| Formula | Space group | Theory | Electronic DOS at the Fermi energy [per eV per atom] |
|---|---|---|---|
| TaNb14Mo | P4/mmm | r²SCAN | 1.31 |
| As16Te3 | R-3m | r²SCAN+rVV10 | 0.094 |
| Mn2AuC | R-3m | r²SCAN | 0.32 |
| Ba6AuZn5 | Cmmm | r²SCAN | 0.81 |
| TaPd6Au | P4/mmm | r²SCAN | 0.46 |
| Sc2CoCu | Fm-3m | r²SCAN | 0.53 |
| Ca2VPt7P3 | I-4m2 | r²SCAN | 0.39 |
| CaScAu4Al2 | R-3m | r²SCAN | 0.38 |
| Hf5RuZn4 | P4/mmm | r²SCAN | 0.28 |
| AuSn6Se3S2 | C2/m | r²SCAN+rVV10 | 0.29 |
| Ba8AgSn2 | C2/m | r²SCAN | 0.36 |
| Rh2Zn2Al7 | C2/m | r²SCAN | 0.22 |
| Sc5PTe4 | R-3m | r²SCAN | 0.62 |
| Ba2RhPtGa6 | R-3m | r²SCAN | 0.37 |
| Zr3IrPdAuZn3 | P-6 | r²SCAN | 0.48 |
| Sc2Ti2Ge2N | I4/mmm | r²SCAN | 0.74 |